DFT results

Q: What does hybrid DFT (HSE06) give for Ag on Al's site in α-Al2O3 [R-3c] (net spin 1 μB at charge +1 and 2 μB at charge 0) (remark: such energies were too low in their lab check)?
A: The Eem for electron capture at q = +1 (vertical, if radiative) is 5.56 eV, the vertical excitation energy from the defect level to the CBM, initial charge state 0 is 7.73 eV, the vertical emission energy for radiative hole capture at charge state 0 is 0.39 eV and the vertical optical ionization energy, hole to the valence band, initial charge state +1 is 2.55 eV.

Task: estimate the DFT (PBEsol) result for Ta GB diffusion in fcc Rh (along the Σ3(112)[11̄0] STGB) (remark: the same calculation in r2SCAN missed its lab check).
Answer: E(substitutional Ta) − E(most stable Ta state there) 0.00 eV, ΔE(Ta_Rh–V_Rh) vs. the lowest-energy Ta configuration there 1.57 eV and excess energy of interstitial or interstitialcy Ta over the most favorable Ta state there 3.01 eV

Task: estimate the DFT (PBEsol) result for the band of the Hf-N stretch of N bonded to two C, Hf and Zn (mixed with the skeletal bend at N bonded to two C, Hf and Zn; skeletal bend at Zn bonded to N and three O; one mode per cell) at the reacting site after the step Zn-O-H* + Hf(NMe2)4 → Zn-O-Hf(NMe2)3* + HNMe2 (earlier: ZnMe2 binds at O-H and loses Me as CH4, then H2O replaces the grafted group's Me with OH, releasing CH4) on low-cristobalite SiO₂(101) (single-silanol coverage: 4.9 nm⁻²) (lateral cell size 1.6 nm²) (remark: not checked against measurements; the product may have lower forms).
Answer: IIR per cell (E ⊥ surface) 0.1 km/mol

Task: estimate the r²SCAN on HSE06 geometries result for the W(Hf)–F(O) complex in ordered Hf₀.₅Zr₀.₅O₂ [Pc, monoclinic] (polar orthorhombic phase, Hf and Zr in alternate (001) planes, charge +1, spin 1, on the O site with 2 Hf and 1 Zr at a mean 2.11 Å, about C1 symmetry, nucleus: O with 1 W at 2.07 Å, 2 Zr at 2.15 to 2.28 Å and 1 Hf at 2.23 Å, 2.07 Å from the atom with the most spin) (remark: in a test radical the isotropic part was over 25% off the all-electron value).
Answer: a_iso(¹⁷O) -2.49 MHz and anisotropic ¹⁷O hyperfine coupling constant b (A∥ = a + 2b) 1.88 MHz